First-principles data

ScNiPtGa (P-6m2) was studied in DFT-r2SCAN, where its avg. Bader charge (Sc) equals 1.66 e, its avg. Bader charge (Ni) equals -0.58 e, its avg. Bader charge (Pt) equals -1.42 e and its avg. Bader charge (Ga) equals 0.33 e.

Within DFT-r2SCAN, Pd5Si (Cmcm) is found to have a Drude plasma frequency of 4.29 eV, a Fermi-surface rms average of vF of 4.25 ×10⁵ m/s, a ρ·λ of 13.1 ×10⁻¹⁶ Ω m², a smallest principal plasma frequency of 4.09 eV, an ωp,max of 4.44 eV and a best-axis ρλ of 12.1 ×10⁻¹⁶ Ω m².

Li3AmTe3 (No. 148) was studied in r²SCAN+rVV10, where its calculated energy gap Eg in the insulating spin channel equals 3.09 eV.

CaFeAl4 (Pmma) was studied in DFT-r2SCAN, where its log-log slope of magnetic moment versus volume equals 1.56 and its bulk modulus equals 72.9 GPa.